First-principles data

bixbyite In<sub>2</sub>O<sub>3</sub>, interstitial phosphorus atom, charge +5, no free-carrier scattering, 1e20 defects/cm³ by HSE06 (partly with r2SCAN force constants) + T-matrix and Boltzmann transport (remark: the same calculation in r2SCAN missed its lab check on dopants that give free carriers; the defect's scattering is probably a little low; rough, as an atom is too loosely held to be harmonic) -> lattice thermal conductivity at 300 K with defect scattering from force-constant changes only (defect mass neglected) 5.34 W m-1 K-1
wurtzite AlN, chromium replacing aluminum, charge -1, 4 unpaired electrons, no free-carrier scattering, 1e20 defects/cm³, averaged over directions by HSE06 (partly with r2SCAN force constants) + T-matrix and Boltzmann transport (remark: the same calculation in r2SCAN missed its lab check on dopants that give free carriers; the defect's scattering is probably a little low; leaves out scattering by the defect's spin or reorientation) -> lattice thermal conductivity at 300 K with a boundary scattering length of 20 nm 28.6 W m-1 K-1, lattice thermal conductivity at 300 K with a boundary scattering length of 100 nm 57.7 W m-1 K-1, lattice thermal conductivity at 300 K with a boundary scattering length of 1000 nm 90.0 W m-1 K-1
zinc-blende GaAs, interstitial zinc atom, charge +1, 1 unpaired electron, no free-carrier scattering, 1e20 defects/cm³ by PBEsol (partly with r2SCAN force constants) + T-matrix and Boltzmann transport (remark: the same calculation in r2SCAN missed its lab check on dopants that give free carriers; the defect's scattering is probably a little low; leaves out scattering by the defect's spin or reorientation; from a small supercell, whose images affect the defect strongly) -> lattice thermal conductivity at 300 K with defect scattering from force-constant changes only (defect mass neglected) 25.9 W m-1 K-1
3C-SiC (F-43m), Ca on C's site, charge +2, Ca relaxed off the site, no free-carrier scattering by HSE06 (partly with r2SCAN force constants) + T-matrix and Boltzmann transport (remark: the same calculation in r2SCAN missed its lab check on dopants that give free carriers; the defect's scattering is probably a little low; may not be converged in the phonon mesh; from a small supercell, whose images affect the defect strongly) -> lattice thermal conductivity at 300 K for a defect concentration of 1 × 10¹⁷ cm⁻³ 537 W m-1 K-1, κ<sub>lat</sub>(300 K) at a defect concentration of 1×10¹⁸ cm⁻³ 510 W m-1 K-1, κ<sub>ph</sub> (T = 300 K, n<sub>def</sub> = 1 × 10¹⁹ cm⁻³) 387 W m-1 K-1, k<sub>ph</sub> (300 K, defect conc. 1e20 cm⁻³) 187 W m-1 K-1
ZnInGaO4 (R3m), Re on In's site, ordered model, charge +1, 3 unpaired electrons, no free-carrier scattering, 1e20 defects/cm³, averaged over directions by r2SCAN + T-matrix and Boltzmann transport (remark: this method missed its lab check on dopants that give free carriers; the defect's scattering is probably a little low; leaves out scattering by the defect's spin or reorientation; the real, disordered material conducts heat much less well) -> lattice thermal conductivity κ<sub>L</sub> at 300 K including only the force-constant perturbation of the defect 22.6 W m-1 K-1
wurtzite GaN (P6<sub>3</sub>mc, #186), platinum replacing gallium, charge -1, 2 unpaired electrons, no free-carrier scattering, averaged over directions by r2SCAN + T-matrix and Boltzmann transport (remark: this method missed its lab check on dopants that give free carriers; the defect's scattering is probably a little low; leaves out scattering by the defect's spin or reorientation) -> lattice thermal conductivity at 300 K for a defect concentration of 1 × 10¹⁷ cm⁻³ 237 W m-1 K-1, κ<sub>lat</sub>(300 K) at a defect concentration of 1×10¹⁸ cm⁻³ 219 W m-1 K-1, κ<sub>ph</sub> (T = 300 K, n<sub>def</sub> = 1 × 10¹⁹ cm⁻³) 161 W m-1 K-1, k<sub>ph</sub> (300 K, defect conc. 1e20 cm⁻³) 64.7 W m-1 K-1
wurtzite ZnO (P63mc), interstitial Fe, charge +3, 5 unpaired electrons, no free-carrier scattering, 1e20 defects/cm³ by HSE06 (partly with r2SCAN force constants) + T-matrix and Boltzmann transport (remark: the same calculation in r2SCAN missed its lab check on dopants that give free carriers; the defect's scattering is probably a little low; leaves out scattering by the defect's spin or reorientation) -> κ<sub>L</sub> (⊥ c, 300 K) 22.7 W m-1 K-1, lattice contribution to the thermal conductivity in the c direction at 300 K 21.1 W m-1 K-1